Calculated properties

[r²SCAN+rVV10//rev-vdW-DF2] reaction SiI* + H* → HI* + Si* on Si-terminated hexagonal MoSi2(10-11) (remark: not checked against measurements): energy change of the surface reaction, each species adsorbed on its own = 1.48 eV
[r²SCAN+rVV10] bare ruthenium(0001), reaction AcOH → C2H3O2* + H* (by C-H scission; AcOH = acetic acid), 1.01 nm² periodic slab model (remark: not checked against measurements): ΔEr for forming the adsorbed products from the non-interacting reactants, with the surface annealed = -1.68 eV
[optB88-vdW//rev-vdW-DF2] dissociation of adsorbed SiCl2I2 into SiCl2I* and I* on Si-terminated CoSi2(111) (remark: not checked against measurements): energy change of the surface reaction, each species adsorbed on its own = -1.25 eV
[RPBE//rev-vdW-DF2] CH2OH_ads → HCHO_ads + H_ads on silicon-terminated TiSi2(111) with the C54 structure (remark: not checked against measurements): energy change of the surface reaction, each species adsorbed on its own = -0.38 eV
[rev-vdW-DF2] decomposition of surface-bound CH3C(CH3)OH to surface-bound CH3C(CH2)OH and hydrogen adatom on Co(0001) (remark: not checked against measurements): energy change of the surface reaction, each species adsorbed on its own = -0.58 eV
[optB88-vdW//r²SCAN+rVV10] amorphous SiO2 with 4.1 OH per nm², reaction [C6H4N3]* + HfCp(NMe2)3 → NMe2* + [C6H4N3]Hf(C5H5)(NMe2)2 (HfCp(NMe2)3 = (cyclopentadienyl)tris(dimethylamido)hafnium) at a full inhibitor layer of benzotriazole (bound by benzotriazole + OH* → C6H4N3* + H2O; 2.1 per nm²), 1.45 nm² cell (remark: not checked against measurements; one patch of a glass that a learned potential made; the separated products may be too high; the slab has a lower form): reaction energy between isolated reactants and isolated products = -0.32 eV
[RPBE//rev-vdW-DF2] decomposition of surface-bound CCHCH2CHCCHCH2CO to surface-bound CCHCH2CHCCCH2CO and hydrogen adatom on Ir(111) (remark: not checked against measurements): energy change of the surface reaction, each species adsorbed on its own = -0.19 eV
[r²SCAN+rVV10] bare molybdenum(110), reaction MoCl5 → MoCl4* + Cl* at a full inhibitor layer of N,N-dimethylaniline (bound by PhNMe2 → C8H10N* + ½ H2; 2.0 per nm²), 1.54 nm² periodic slab model (remark: not checked against measurements): ΔE, separated reactants → adsorbed products = -3.00 eV
[optB88-vdW//rev-vdW-DF2] reaction cyclo[C(CH2CH3)CH2CH2CHCH]* → EtCpH* + H* on Al-terminated RuAl(100), EtCpH: 1-ethylcyclopentadiene (remark: not checked against measurements): energy change of the surface reaction, each species adsorbed on its own = 0.12 eV
[HSE06-D3(BJ)//r²SCAN+rVV10] 4H-SiC(000-1) with bilayer-height steps and H termination away from the reaction site, reaction SiH2Cl* + H* → SiH2* + HCl(g) (elimination from an adsorbed fragment; the group's Cl leaves with the other site's H, and its Si atom bonds to that site) at an atom of a step's edge and the lower terrace's nearest (Si-SiH2Cl and C-H), 2.62 nm² simulation cell (remark: not checked against measurements): reaction energy ΔEr to the isolated products = 1.73 eV, pre-desorption reaction energy (to adsorbed products) = 1.39 eV, desorption energy E_des (gaseous product) = 0.34 eV
[RPBE//r²SCAN+rVV10] Ge(100)-(2×1):H with one H per dimer atom, etch step (*Ge)GeF3 + H2O(g) → *GeH + GeF3(OH)(g) (H2O breaking the last Ge-Ge back bond; once the site has reacted with 2 HF), lateral cell size: 1.28 nm² (remark: not checked against measurements; may include the relief of strain in an etched pit): ΔE_rxn with reactants and products at infinite separation = 0.12 eV, energy change on forming the adsorbed products from the separated reactants = 0.34 eV, desorption energy E_des of the volatile product = -0.22 eV
[rev-vdW-DF2] the reaction CH3C(O)NCH2* → CH3C(O)NCH* + H* on Rh(111) (remark: not checked against measurements): energy change of the surface reaction, each species adsorbed on its own = 0.09 eV
[rev-vdW-DF2] decomposition of surface-bound AlHBr to surface-bound AlH and bromine adatom on W(110) (remark: this method puts whole depositions too far uphill): energy change of the surface reaction, each species adsorbed on its own = -0.17 eV
[rev-vdW-DF2] dissociation step *NiO(CH2CHCH2) → *NiO + *CH2CHCH2 on the (111) facet of Ni (remark: this method puts whole depositions too far uphill): energy change of the surface reaction, each species adsorbed on its own = 0.48 eV
[r²SCAN+rVV10] Co native oxide surface model: wurtzite CoO(0001), 5.7 OH/nm², all bridging, reaction O-H* + Hf(NMe2)4 → O-Hf(NMe2)3* + HNMe2 (Hf(NMe2)4 = tetrakis(dimethylamido)hafnium) at a full inhibitor layer of acetylacetone (enol) (bound by Hacac + OH* → C5H7O2* + H2O; 2.8 per nm²), 1.40 nm² periodic slab model (remark: not checked against measurements): ΔE, separated reactants → adsorbed products = 0.20 eV, reaction energy between isolated reactants and isolated products = 0.48 eV
[rev-vdW-DF2] dissociation of adsorbed CH3CH into CH2CH* and H* on Al-terminated Al3Ti(110) (remark: not checked against measurements): energy change of the surface reaction, each species adsorbed on its own = 0.41 eV